Q: What does r²SCAN give for hafnium cobalt nickel silicide (HfCoNiSi3) (space group R3m) (under biaxial strain of +0.5% in the (0001) plane)?
A: The relative change in the (0001) interplanar spacing is -0.451 %.

Task: estimate the LAK result for MgWSe4 (space group P2/c) (remark: doubtful: it includes the strain energy of another functional's geometry).
Answer: ΔHf -0.45 eV per atom

Task: estimate the MS-B86bl result for cesium rubidium iridium sulfide (CsRb2Ir3S6) (space group Cm) (under biaxial strain of -1% in the (001) plane).
Answer: average volume per atom 21.7 A^3/atom

Task: estimate the EAM (force field) result for Ti3Cu2 (space group I4/mmm) (remark: without LO-TO splitting).
Answer: top zone-centre optical mode 285 cm^-1

Task: estimate the PBEsol result for Ba2BN2Br (space group R-3m).
Answer: ΔHf -1.48 eV per atom

Q: What does revTPSS give for Ta3Al5 (space group Cmmm)?
A: The electronic density of states near the Fermi level (within about 0.2 eV) is 0.488 states/eV per atom.

Q: What does HSE06 give for Ga4Se3STe2 (space group Cm) (remark: doubtful: it includes the strain energy of another functional's geometry)?
A: The Ga2Se2Te–Ga2S2Te mixing energy (I41md endmembers as reference) is 0.670 meV/atom.

Q: What does optB88-vdW give for SrZrAs2O8 (space group C2/m) (remark: doubtful: it includes the strain energy of another functional's geometry)?
A: The ΔHf is -2.36 eV per atom.

Task: estimate the r²SCAN result for niobium vanadium oxide (NbVO5) (space group Pmn21) (under biaxial strain of +1.6% in the (001) plane).
Answer: calculated lowest direct bandgap 2.412 eV

Task: estimate the BLYP result for chromium nitride (space group P63mc).
Answer: electronic density of states near the Fermi level (within about 0.4 eV) 0.621 states/eV per atom

Task: estimate the r²SCAN result for lanthanum lutetium sulfide (LaLuS3) (space group Cmcm).
Answer: conduction-band effective mass 0.54 m₀

Q: What does HSE06+D3 give for NBrCl (space group P-1) (under biaxial strain of +0.8% in the (100) plane)?
A: The average volume per atom is 30.1 A^3/atom.